ε-FeSi [P213], at 4 GPa by DFT-LDA → average volume per atom 10.3 A^3/atom
Rb₄BeAsP [R3m] by r²SCAN → average volume per atom 37.4 A^3/atom
MgSc₅Mn₃Ni₃ [Imm2] by r²SCAN → average volume per atom 17.4 A^3/atom
BaSi7P10 [P1], +0.8% biaxial strain in the (001) plane by HSE → average volume per atom 20.7 A^3/atom
Kr [Im3̄m], at a pressure of 3 GPa by rVV10 → average volume per atom 33.4 A^3/atom
Fe2CoGe [F-43m], +2% biaxial strain in the (110) plane by MACE-MPA-0 (machine-learned potential) → average volume per atom 12.1 A^3/atom
B8 BeTe, at a pressure of 5 GPa by HSE03 → average volume per atom 17.9 A^3/atom
Pb₃Cd₂S₅ [I4/mmm] by r²SCAN → average volume per atom 24.3 A^3/atom